DFT results

Cd4GeSe6 (Cc) by the study of doping limits (r2SCAN+rVV10, against HSE06's band edges) => n-type doping limit below the conduction-band bottom -0.22 eV, p-type doping limit above the valence-band top 0.39 eV, lower doping limit -0.22 eV
SbAsTeSe2 (#160) by the study of doping limits (r2SCAN+rVV10, against HSE06's band edges) => n-type doping limit below the conduction-band bottom 0.29 eV, p-type doping limit above the valence-band top -0.23 eV